DFT results

r²SCAN gives TaC (space group I4/mmm) (under -1.6% of biaxial strain in the (001) plane) a near-Fermi-level density of states (DOS, window half-width ≈ 0.4 eV) of 0.290 states/eV per atom.

GGA-PBE predicts that a neutral O-site vacancy (V_O) (next to 2 Ta) in Ba2FeTaO6 (space group #123) (supercell size: 30 atoms) (remark: not the ground state) has a near-Fermi-level density of states (DOS, window half-width ≈ 0.4 eV) of 0.222 states/eV per atom, a spin polarisation near the Fermi level of -67.78 %, a M_tot per cell of 11 Bohr magnetons and a max. atomic spin moment ms of 3.536 Bohr magnetons.